1. MgCd2Hg4Te7 [P1], Al substituting for Cd (site 2 of 2), 1 in 4: DFT-r2SCAN unit-cell parameter a 4.647 Å, b-axis lattice constant 10.34 Å, lattice parameter c 11.30 Å, average bond length at the dopant site (4 nearest neighbors) 2.669 Å, change in average atomic volume -0.114 %
2. orthorhombic Ba₂Mg₃In₄Al [C222], point defect Zn_Mg (4-fold site), 1 of 9 replaced: DFT-r2SCAN unit-cell parameter a 6.794 Å, b-axis lattice constant 6.816 Å, lattice parameter c 12.28 Å, average bond length at the dopant site (4 nearest neighbors) 2.768 Å, change in average atomic volume -1.047 %